Calculated properties

formula & space group & case & method & remark & result \\
\hline
orthorhombic Ag$_{2}$Al$_{2}$TeSe$_{3}$ & Fmm2 & - & DFT (PBEsol) & - & bulk modulus 57 GPa \\
Cd3Hg5Te8 & Cm & neutral Te vacancy (site 5 of 8), 32-atom cell & HSE06 hybrid DFT & - & theoretical widest gap near the Fermi level 0.842 eV; theoretical gap between filled and empty levels 0.842 eV \\
Ir2Rh3 & P21/m & (010) surface, 3.8 Å film & TM & - & density of states within about 0.2 eV of the Fermi level 2.013 states/eV per atom \\
orthorhombic MnIr$_{5}$ (0 1 0) & Cmmm & 5.7 Å slab & r2SCAN meta-GGA & doubtful & work function 5.3 eV \\
hexagonal Y$_{3}$RhAl$_{3}$Sn$_{2}$ (10$\bar{1}$0) & P$\bar{6}$2m & 18.6 Å slab & HSE06 hybrid DFT & doubtful: it includes the strain energy of another functional's geometry & surface energy 1.1 J/m² \\
cubic AgAt (1 1 0) & F$\bar{4}$3m & 7.0 Å slab & r2SCAN meta-GGA & - & ionization potential 5.6 eV \\
rhombohedral Sr$_{2}$In$_{3}$GaO$_{8}$ & R$\bar{3}$m & - & HSE06 hybrid DFT & - & theoretical band gap 3.3 eV \\
monoclinic Y$_{3}$Co$_{7}$Si$_{2}$ & C2/m & Si-site Al, site fraction 1/6 & r2SCAN meta-GGA & - & substitution energy 0.5 eV \\
ScIn3S6 & P21/m & (010) surface, 3.8 Å film & HSE06 hybrid DFT & - & mean distance to the nearest neighbour 2.445 Å; distance between the film's outermost nuclei 3.037 Å; shortest distance between two atoms 2.397 Å \\
tetragonal Ba$_{3}$In$_{2}$O$_{4}$S$_{2}$ (1 0 1) & I4/mmm & 12.7 Å slab & r2SCAN meta-GGA & - & theoretical smallest direct gap 0.757 eV \\
WMoSSe3 & - & In substituting for W in a sheet, 1 in 6 & r²SCAN+rVV10 & - & substitution energy 3.9 eV \\
ordered W$_{0.6}$Mo$_{0.4}$S$_{2}$ & - & 2D form & r2SCAN meta-GGA & - & ionization potential 6.0 eV \\
monoclinic PdTa$_{2}$Te$_{6}$ & C2/m & - & optPBE-vdW & doubtful: it includes the strain energy of another functional's geometry & formation energy -0.3 eV per atom \\
ErTlSe2 & R-3m & - & PET-OMat-S (machine-learned potential) & - & volume 29 Å³ per atom \\
monoclinic In$_{4}$TaNb$_{3}$O$_{16}$ & C2 & - & r2SCAN meta-GGA & - & formation energy -2.5 eV per atom \\
Ba3LaAu4 & P4/mmm & neutral Au-on-La antisite, 32-atom cell & r2SCAN meta-GGA & - & density of states within about 0.4 eV of the Fermi level 0.728 states/eV per atom \\
TaV2Ge6 & C222 & Mo substituting for V, 1 in 8 & r2SCAN meta-GGA & - & substitution energy 0.2 eV \\
Ta4Al3 & P6/mmm & W substituting for Ta (8-fold site), 1 in 16 & MACE-MPA-0 (machine-learned potential) & - & substitution energy 0.3 eV \\
hexagonal Co$_{3}$PdNi$_{2}$ & P$\bar{6}$m2 & - & vdW-DF2 & - & density of states within about 0.2 eV of the Fermi level 1.113 states/eV per atom; spin polarisation near the Fermi level -71.79 %; largest spin moment on one atom 1.704 μB \\
monoclinic Pb$_{2}$Sn$_{2}$SeTe$_{3}$ (0 1 0) & C2/m & 8.9 Å slab & HISS & - & theoretical band gap 1.1 eV \\
monoclinic RbAuSeS$_{2}$ & C2/c & - & r²SCAN+D4 & doubtful & hole mass (harmonic mean over directions) 1.243 m_e \\
HfNbTi2O8 & Pmm2 & neutral O vacancy (site 5 of 8), 24-atom cell, from the pure elements & DFT (PBEsol) & - & formation energy 5.6 eV \\
tetragonal YRhAu$_{2}$ (1 0 0) & I4/mmm & 8.0 Å slab & r2SCAN meta-GGA & - & density of states within about 0.2 eV of the Fermi level 0.505 states/eV per atom \\
tetragonal Pt$_{5}$AlSi & P4/mmm & - & r2SCAN meta-GGA & - & lattice constant a 3.906 Å; lattice constant c 6.916 Å \\
monoclinic Co$_{2}$Pt$_{2}$Cu$_{3}$ (0 0 1) & C2/m & 11.9 Å slab & PBEsol+DMFT & - & largest lasting moment of a d shell in the paramagnet 1.845 μB; largest instantaneous moment of a d shell 1.951 μB \\
rhombohedral Eu$_{2}$Ir$_{3}$Pt & R$\bar{3}$m & - & r2SCAN meta-GGA & - & volume 19 Å³ per atom \\
hexagonal Mo$_{2}$Ru$_{3}$Co$_{3}$ & P$\bar{6}$m2 & Mo-site Nb (site 2 of 2), site fraction 1/6 & AM05 & doubtful: it includes the strain energy of another functional's geometry & substitution energy -0.2 eV \\
trigonal WAlN$_{2}$ & P3m1 & neutral missing Al atom (site 1 of 2), 32-site supercell, all Δμ = 0 relative to the elemental phases & MS-PBEl & doubtful: it includes the strain energy of another functional's geometry & formation energy 5.2 eV \\
orthorhombic Ca$_{3}$Mg$_{2}$Al & Cmmm & neutral missing Ca atom (next to 3 Al, 6 Ca and 5 Mg), supercell of 36 atoms & r²SCAN+D3(BJ)-ATM & - & density of states within about 0.4 eV of the Fermi level 0.668 states/eV per atom \\
Hf4Co7Ge6 & Im-3m & Ti substituting for Hf, 1 in 8 & DFT (PBEsol) & - & density of states within about 0.4 eV of the Fermi level 0.548 states/eV per atom \\
La4HfZrRu2As4O4 & I-42m & - & TM & - & formation energy -2.1 eV per atom \\
tetragonal Ta$_{2}$Ru$_{3}$Al (1 0 1) & P4/mmm & 11.8 Å slab & r²SCAN+rVV10 & - & density of states within about 0.2 eV of the Fermi level 0.505 states/eV per atom \\